Calculated properties

formula	symmetry	case	method	remark	result
(10-10) Ba3ZnTiWO9 surface	P6_3mc, hexagonal	-	band alignment (HSE06, as a correction to r2SCAN)	about 1.4 eV less on a face of like energy	E_CBM − E_CBM(InP) at the HSE06 level 3.20 eV
(101) Pr2Te4O11 surface	C2/c, monoclinic	against: InP	band alignment (HSE06, as a correction to r2SCAN)	4f levels left out	E_CBM − E_CBM(InP) at the HSE06 level 2.67 eV; HSE06 valence band offset (hole barrier) from InP 0.73 eV; minimum band offset relative to InP (HSE06) 0.73 eV
(100) Cs2AgBiF6 surface	Fm-3m, cubic	against: InP	band alignment (HSE06, as a correction to r2SCAN+rVV10)	about 1.3 eV less on a face of like energy	E_CBM − E_CBM(InP) at the HSE06 level 3.36 eV
Y2O2(O2)	C2/m, monoclinic	(11-1)-oriented surface	band alignment (HSE06, as a correction to r2SCAN)	-	E_CBM − E_CBM(InP) at the HSE06 level 3.35 eV; HSE06 valence band offset (hole barrier) from InP 1.10 eV; HSE06 barrier min(Φe, Φh) for injection from InP at the most stable surface 1.10 eV